V2O5 (P4/nmm) by HSE => E_f -2.32 eV atom⁻¹ [measured: V2O5 (Pmmn): formation enthalpy = -373 kcal/mol (298 K)]
CsPt5SnTe2 (Pmma) by r²SCAN => E_f -0.48 eV atom⁻¹
Na3Ga3Te2O12 (P2) by r²SCAN => E_f -1.65 eV atom⁻¹
Zr4Mn3Fe3Co2 (R-3m) by r²SCAN => E_f -0.20 eV atom⁻¹